* RbSH·H2O in Cmc21: r2SCAN+rVV10 nearest neighbours (O–H) 0.99 Å, nearest neighbours (H–S) 1.34 Å, nearest neighbours (Rb–O) 3.01 Å
* α-quartz SiO2 in P3221, F_i-F_i: r2SCAN metastable transition level above valence band (-1/-2) 2.43 eV
* monoclinic SI2O6 in C2/c, Cu_i, in equilibrium with the phases into which the crystal would decompose: r2SCAN+rVV10 with HSE06 band edges (remark: further charges may be stable) formation energy with Fermi level at valence band top (charge +2) -0.74 eV, formation energy with Fermi level at valence band top (charge +1) 0.82 eV
* tetragonal barium titanium sulfide Ba3Ti2S7(101) slab in I4/mmm, half a layer of S termination above TiS, S and Ba: r2SCAN calculated gap at face 0.11 eV
* delta-SrSiO3, F_O, site 2i at 0.13 0.6 0.06, in the growth that favours it most: r2SCAN with HSE06 band edges formation energy with Fermi level in mid gap 0.03 eV
* triclinic CuMg2(PO4)2(001) slab in P-1, O termination above O and Mg: r2SCAN surface energy 0.54 J/m2
* monoclinic TmMoO4F in C2/m, N_O, site 8j at 0.21 0.31 0.16: r2SCAN with HSE06 band edges unpaired electrons (charge +2) 1, unpaired electrons (charge +1) 0.00, unpaired electrons (charge 0) 1, unpaired electrons (charge -1) 0.00
* orthorhombic indium selenide In4Se3(010) slab in Pnnm, InSe termination above In and Se, from the bulk band edges: r2SCAN+rVV10 ionization energy 4.78 eV
* monoclinic ZrO2 in P21/c, F on O's site next to Y on Zr's site: HSE06 (remark: the host may rearrange around Y_Zr(+1)) binding energy (positive if they attract) (Fermi level at the host's own trapped hole's level) 0.10 eV
* monoclinic beryllium arsenide BeAs2 in C2/c, O_As, site 8f at 0.17 0.06 0.93, in the growth that favours it most: r2SCAN with HSE06 band edges formation energy with Fermi level at valence band top (charge -1) 4.32 eV, formation energy with Fermi level at valence band top (charge -2) 5.36 eV, formation energy with Fermi level at valence band top (charge -3) 6.95 eV
* BaCuSi2P3 in P21/m, Ge on P's site, site 4f at 0.38 0.55 0.25, in the growth that favours it most: r2SCAN with HSE06 band edges (remark: further charges may be stable) formation energy with Fermi level in mid gap 1.18 eV
* tetragonal terbium iridium silicide TbIr2Si2(101) slab in I4/mmm, Si termination above Ir: r2SCAN surface energy 2.19 J/m2